Calculated properties

Q: What does HSE give for scandium incorporated on the hafnium sublattice paired with zirconium incorporated on the hafnium sublattice in HfO2 (hafnium oxide) (Pca21) (charge 0, spin 1/2, about C1 symmetry, nucleus: Hf with 7 O at 2.02 to 2.25 Å, 2.25 Å from the atom with the most spin) (remark: the electron may be partly the host's own)?
A: The net spin on the atom (in its Voronoi cell) is -0.011 electrons, the net p spin on the atom (in its PAW sphere) is -0.001 electrons and the net d spin on the atom (in its PAW sphere) is -0.011 electrons.